Calculated properties

Compound  Space group  Theory  Result
C8H5NiS5  P21  HSE06 hybrid DFT  maximum absolute local magnetic moment on Ni (atomic-sphere integration) 0.53 μ_B
C14H15ClN2  P21  r2SCAN+rVV10  mean atomic volume 9.7 Å³ per atom